Task: estimate the PBEsol result for Co diffusion along the coincidence interface of Cu(111) with N-terminated wurtzite AlN(000-1) (domain-matched at 13:9 surface unit cells, 13.9° twist, AlN carrying strains of -2.2% and -2.2%) (remark: the same calculation in r2SCAN missed its lab check; an idealized interface; the cell's two interfaces act on each other across the thin layer).
Answer: energy of the substitutional Co above the most stable state of Co there 0.10 eV, energy of the pair of substitutional Co and a vacancy on Cu sites above the most stable state of Co there 0.66 eV and energy of the Co interstitial or interstitialcy above the most stable state of Co there 0.00 eV